Computed values

Calculations on the bcc Mo Σ11 (113)[1-10] symmetric tilt grain boundary containing Mn (solute replacing Mo at 1.1 Å from the GB plane, coverage of 1 atom per 0.99 nm²) with r²SCAN (remark: this method missed its lab check) yield a segregation energy from a substitutional site in bulk Mo (negative if bound) of -0.27 eV.